DFT results

PBE0-D3(BJ)//ωB97X-D3(BJ) run on reactant complex of the gas-phase oxidative addition Ir(acac)(CO) + H2 → IrH2(acac)(CO), singlet; acac: acetylacetonate (remark: not checked against measurements) finished: enthalpy minus the summed enthalpies of the isolated reactants, all at 298 K = -2.1 kJ mol⁻¹
ωB97M-V//ωB97X-D3(BJ) run on reactant complex of the gas-phase insertion Co(tmeda)Cl2 + SiCl2 → Co(SiCl3)(tmeda)Cl, quartet; tmeda: tetramethylethylenediamine (remark: not checked against measurements) finished: enthalpy minus the summed enthalpies of the isolated reactants, all at 298 K = -79.5 kJ mol⁻¹